Calculated properties

We ran r2SCAN+rVV10 on the etch step H(g) → H (on the site's neighbour Ge), with the surface's Ge-Ge parted (the first reaction of H• near the Ge-Ge back bond of (*Ge)2(*GeBr)GeBr) on (2×1)-reconstructed Ge(100) surface with each dimer atom capped by a single Br (1.28 nm² slab model) (remark: the saddle may be that of another motion) and found that its transition-state shift in the cell's outward dipole moment, referenced to the surface before the step is 0.00 e Å, its Hirshfeld charge of the reacting Ge in the TS is -0.01 e and its Hirshfeld charge of the reacting H in the TS is -0.04 e. We ran r2SCAN+rVV10 on the etch step (*Ge)2GeCl2 → the surface without it + GeCl2(g) (GeCl2 leaving; once the site has reacted with 1 HCl) on Si0.5Ge0.5(100)-(2×1), with one Cl on each dimer atom (at the Ge that starts bonded to Cl at 2.17, Cl at 2.18, Ge at 2.45 and Ge at 2.46 Å, whose 2.45 Å bond breaks, whose 2.46 Å bond breaks, 1.22 nm² cell) (remark: includes the strain of a crowded layer; one random arrangement of the alloy) and found that its change in outward dipole moment per cell after the reaction step and removal of any gaseous product, relative to the surface before the step is 0.08 e Å.